First-principles data

Within DFT-LDA, the (010) surface of NbWB2 (Amm2) (8.0 Å film) is found to have a surface formation energy of 4.38 J m⁻².

beta-AlLi(110) (Fd-3m) (slab thickness = 15.7 Å) was studied in GGA-PBE, where its mean nearest-neighbor separation equals 2.730 angstrom, its slab thickness between the outermost nuclei equals 13.88 angstrom and its closest atom–atom distance equals 2.665 angstrom.

Within revPBE, B1 NSc(001) (slab thickness = 11.2 Å) is found to have an E_vac − EF of 3.37 eV.

A neutral titanium vacancy in CTi (R-3m) ((111)-oriented, in-plane biaxial strain of +3%, supercell size 32 atoms) was studied in vdW-DF, where its electronic density of states near the Fermi level (within about 0.4 eV) equals 0.240 states/eV per atom.

Pb3S5Sn2 (C2/m) was studied in DFT-LDA (remark: doubtful: it includes the strain energy of another functional's geometry), where its E_form equals -0.56 eV/atom.

Within GGA-PBEsol, oxygen-site chlorine in a sheet of MgO3Ti (1 out of 18) (remark: doubtful) is found to have an E_vac − E_CBM of 2.09 eV.

Within GGA-PBE, the (001) surface of Ti4NbN5 (Immm) (15.2 Å film) is found to have a surface formation energy of 2.52 J m⁻².

The (11-20) surface of Sc3AlN4 (R-3m) (6.3 Å film) was studied in SCAN (remark: doubtful: it includes the strain energy of another functional's geometry), where its surface formation energy equals 2.63 J m⁻².